DFT results

- gas-phase reaction Zr(NMe2)3(OEt) → Zr(NMe2)2(OEt) + NMe2: a collision-limit estimate on ωB97M(2)//PBE0-D3(BJ) (remark: not checked against measurements) log10 of an upper bound on the high-pressure rate constant in s⁻¹ (200 °C) -21.3, log10 of an upper bound on the high-pressure rate constant in s⁻¹ (300 °C) -14.2, log10 of an upper bound on the high-pressure rate constant in s⁻¹ (400 °C) -9.3
- reaction in which H2O2 oxidizes the Si-Si bond of the silicon model cluster Si(OH)3-SiH3 in water, oxidation via a stepwise pathway, no additional explicit solvent water, etchant at 1 M: DLPNO-CCSD(T)/CBS//B3LYP-D4 plus ωB97M-V/SMD solvation (remark: this method missed its lab check) Gibbs energy barrier at 25 °C (largest rise from the reactants or any minimum reached first) 131.2 kJ/mol, log10 of the Eyring rate per bond in s⁻¹ (25 °C, 1 mol/L of etchant) -10.2
- MoOI4 adsorbed on Si-terminated Mo3Si(110): rev-vdW-DF2 shortest bond from adsorbate Mo to surface Si 2.56 Å, shortest bond from adsorbate Mo to surface Mo 2.56 Å, shortest bond from adsorbate I to surface Mo 2.80 Å, shortest bond from adsorbate I to surface Si 2.59 Å, shortest bond from adsorbate O to surface Si 1.70 Å, shortest bond from adsorbate O to surface Mo 2.13 Å
- LaPd2Si2 (space group No. 139), r2SCAN-relaxed structure: PBEsol + Boltzmann transport with a constant mean free path (remark: the same calculation in r2SCAN missed its lab check) apparent carrier density from the size of the mean Hall coefficient at 295 K 9.31 ×10²² cm⁻³, Hall mobility at 295 K per nm of mean free path 0.554 cm²/(V s)
- OH-covered amorphous HfO2 (6.7 nm⁻²), etch step *Hf + *OH + HF(g) → *Hf-F + H2O(g) (HF turning OH into H2O), 1.19 nm² slab cell: RPBE//r2SCAN+rVV10 (remark: not checked against measurements; one patch of a glass that a learned potential made; other bonds change too) activation barrier (from an intermediate) 0.18 eV, transition-state energy (relative to the separated reactants) -0.26 eV, reverse barrier (from the adsorbed products) 0.71 eV
- gas-phase DEA channel InH2(NiPr2) + e⁻ → InH2⁻ + NiPr2: PBE0-D3(BJ)//ωB97X-D3(BJ) (remark: not checked against measurements) thermochemical threshold energy at 0 K 1.21 eV
- SiO2 (amorphous, Si:OH = 6:1, model formula Si36O75H6), reaction Si-OH + H2 → Si-H + H2O of one molecule with one Si-OH bond, for a single site chosen for its low-energy transition state, bond length 1.62 Å, the Si under attack bound to 4 O and the departing O to 1 H and 1 Si at 118° to that bond: transition-state theory on r2SCAN+rVV10 (remark: not checked against measurements; the glass is a bond-switching model; no tunnelling or back reaction) log10 of the prefactor in s⁻¹ (including the zero-point term, 900 °C) 11.2
- bare Cu(111), (cyclopentadienyl)tris(dimethylamido)hafnium adsorbed on a full inhibitor layer of butyl(dimethylamino)dimethylsilane (bound by SiMe2(nBu)(NMe2) → SiC8H20N* + ½ H2; 1.3 per nm²), 1.48 nm² cell: transition-state theory on rev-vdW-DF2//r2SCAN+rVV10 (remark: not checked against measurements; with estimated vibrations) Arrhenius activation energy of molecular desorption (250 °C) 0.68 eV, log10 of the rate constant of molecular desorption in s⁻¹ (150 °C) 11.0, log10 of the rate constant of molecular desorption in s⁻¹ (250 °C) 12.6
- clean (0001) surface of ruthenium in comparison with amorphous SiO2 bearing 4.1 OH per square nanometer, initial uptake of MoCl5 after the inhibitor butanal (100 Pa; a full layer wherever it stays), precursor pressure of 10 Pa: transition-state theory on rev-vdW-DF2//r2SCAN+rVV10 (no better than guessing on published processes) (remark: this method missed its lab check on sticking probabilities; first steps on ideal surfaces, not a film's selectivity; one patch of a glass that a learned potential made; the limits are for a further step that takes 1 s or no time; the slab has a lower form; this approach missed its lab check on selectivity; uptake on Ru(0001) is rough; uptake on SiO2 may be too low) lower limit of log10 of the uptake rate on Ru(0001) over that on SiO2 (550 °C) 0.9, upper limit of log10 of the uptake rate on Ru(0001) over that on SiO2 (550 °C) 2.6
- am-Ga2O3, H atom (of a hydroxyl; nearest O at 0.998 and 1.61 Å; its O has Ga at 1.89 Å (which has 4 O), Ga at 1.94 Å (5 O)) at an O vacancy holding two H (charge +2; as one H on metal and a hydroxyl; the missing O was bonded to 3 Ga; nearest metals Ga at 1.8 Å, Ga at 1.9 Å, Ga at 2.2 Å, Ga at 2.8 Å and Ga at 2.9 Å): HSE06 on r2SCAN geometries (remark: such values missed their lab check, which had only other elements; a learned potential made the glass) quadrupole coupling C_Q of ²H 0.196 MHz, field-gradient asymmetry η 0.04
- clean 2×1-reconstructed Si(001) surface, band of the Si-H stretch of SiH2 bonded to C and Si (2 modes per cell) at the reacting site after the step SiH3CH3(g) → SiH2CH3* + H* (at the two atoms of one dimer (bare Si and bare Si)), 2.4 nm² per periodic cell: r2SCAN+rVV10 (remark: the product may have lower forms) harmonic wavenumber of the band's lowest mode 2166 cm-1, harmonic wavenumber of the band's highest mode 2193 cm-1, harmonic wavenumber (as seen by a field normal to the surface) 2193 cm-1, harmonic wavenumber (as seen by a field parallel to the surface) 2174 cm-1
- W(110) (clean surface), reaction [S]* + ZrCl4 → Cl* + [S]ZrCl3* at a full inhibitor layer of butanethiol (bound by BuSH → C4H9* + S* + ½ H2; 2.7 per nm²), in-plane cell area 1.48 nm²: r2SCAN+rVV10 (remark: not checked against measurements) reaction energy (from the separated reactants to the adsorbed products) -0.73 eV, reaction energy (from the separated reactants to the separated products) 4.12 eV
- Rh4 cluster on freestanding monolayer MoS2 with one in 16 top S atoms missing, unreacted adsorbed state: DFT-PBEsol (remark: the same calculation in r2SCAN+rVV10 missed its lab check; rests on an intact structure that is metastable against reacting with the surface) energy of the heaped or upright form less the flat-lying form 0.36 eV
- La3Te4 (space group No. 220), r2SCAN-relaxed structure: r2SCAN + SOC + Boltzmann transport with a constant relaxation time (remark: the same calculation in r2SCAN missed its lab check on Hall coefficients for a constant mean free path; without dispersion, so weakly bound layers or chains may lie too far apart) ordinary weak-field Hall coefficient at 295 K (negative if electron-like) -15.5 ×10⁻¹⁰ m³/C
- freestanding (101)-oriented monoclinic ZrO2 (P21/c) thin film with a thickness of 8 cation layers, bare surfaces: one-shot HSE06 on r2SCAN+rVV10 orbitals and geometries (remark: not checked against measurements; the k-mesh can miss a band edge) electron affinity (from the bulk band edge, mean of both faces) 1.62 eV
- Ir (space group Fm-3m), Cr on Ir's site at the 1/2⟨110⟩ 60° dislocation, Burgers vector 1/2⟨110⟩, line along ⟨110⟩, glide plane (111), one defect per 8.1 Å of line: DFT-PBEsol distance from Cr to its nearest atom (at the core) 2.57 Å, Löwdin charge of Cr (at the core) 0.28 e, distance of its best site from the core's centre 5.6 Å, excess Voronoi volume of its best site in the clean core -3.2 %
- HfZrO4 (HZO) (space group No. 7), Zr vacancy, polar orthorhombic phase, Hf and Zr in alternate (001) planes, charge -4, atom: Zr with 7 O at 1.92 to 2.31 Å, 3.7 Å from the defect: r2SCAN ΔSCF (remark: such values missed their lab check, which had only other elements) core-level Zr 3d binding-energy shift (relative to the perfect crystal) -0.85 eV, initial-state part of the Zr 3d shift (relative to the perfect crystal) -0.86 eV, final-state (screening) part of the Zr 3d shift (relative to the perfect crystal) 0.01 eV
- underdense amorphous InGaZnO4 of density 4.75 g/cm³, O atom (bonded to 2 In, 1 Ga and 1 Zn; 3.78 Å from the defect) at interstitial H (charge -1; as a hydroxyl; nearest metals Zn at 2.4 Å, Zn at 2.4 Å, Zn at 2.5 Å, Zn at 2.5 Å and Ga at 2.6 Å): DFT-r2SCAN (remark: such values missed their lab check; a learned potential made the glass; it may ionize in a larger cell; metals trap two of the electrons, and in HSE06 such forms are almost never as stable as charge +1; the sign means little, as η is near 1) quadrupole coupling C_Q of ¹⁷O 3.89 MHz, field-gradient asymmetry η 0.94
- O absorbed interstitially just under the Si-terminated CoSi2(111) surface, 2.0 O/nm², most stable site at a depth of 2.58–5.16 Å: rev-vdW-DF2 largest displacement of a host atom 0.52 Å, strain energy of the host lattice 2.05 eV
- gaseous CCl2I, name: dichloroiodomethyl radical: ωB97M-V without VV10//ωB97X-D3(BJ) dipole moment 0.48 D
- gaseous RuF5, 10 Pa in 100 Pa N2: unimolecular rate theory on ωB97M(2)//PBE0-D3(BJ) (remark: the same calculation in ωB97M-V missed its lab check on main-group rates; the vapour is mostly oligomers, which may decompose faster; faster routes may be missing) log10 of an upper bound on the total one-step unimolecular decomposition rate by way of monomers in s⁻¹ (100 °C) -25.4, log10 of an upper bound on the total one-step unimolecular decomposition rate by way of monomers in s⁻¹ (200 °C) -15.0, log10 of an upper bound on the total one-step unimolecular decomposition rate by way of monomers in s⁻¹ (300 °C) -8.5, log10 of an upper bound on the total one-step unimolecular decomposition rate by way of monomers in s⁻¹ (400 °C) -4.1, temperature at which an upper bound on the total one-step unimolecular decomposition rate by way of monomers reaches 0.01 s⁻¹ 480 °C
- am-In2O3, O atom (bonded to 3 In; 2.22 Å from the defect) at interstitial H (charge +1; as a hydroxyl; nearest metals In at 2.6 Å, In at 2.8 Å, In at 2.9 Å, In at 3.2 Å and In at 3.3 Å): HSE06 on r2SCAN geometries (remark: such values missed their lab check; a learned potential made the glass) quadrupole coupling C_Q of ¹⁷O 4.36 MHz
- S substituting for Ti at the coincidence interface of C54 TiSi2(001) with Ti-terminated TiN(111), 1 solute per 1.38 nm², 7:19 surface-cell coincidence, twist 4.2°, TiN strain -3.1% and -3.6%, axes set so that a < b < c: DFT-r2SCAN (remark: this method missed its lab check; an idealized interface, with no sites tried inside the TiN; may not be fully relaxed; the host has moments that may be an artifact; the interface was relaxed in a higher electronic state; the conductor would break within itself first) Rice-Wang change in the work of separation per solute atom (negative if embrittling) (solute on the TiN fracture surface) -3.16 eV, change in the work of separation per area (solute on the TiN fracture surface) -0.37 J/m²
- Si27C18O45H54 model of organosilicate glass (SiCOH) with a methyl-to-silicon ratio of 2:3, reaction Si-CH3 + HBr → Si-Br + CH4 of one molecule with one Si-CH3 bond, at one 1.85 Å bond picked for a low product, with the attacked Si bonded to 3 O and 1 C, and the leaving C to 3 H and 1 Si at angles of 111°, 111° and 111° to the bond, in the product: r2SCAN+rVV10 (remark: the glass is a bond-switching model) distance from the attacked Si to the molecule's Br 2.22 Å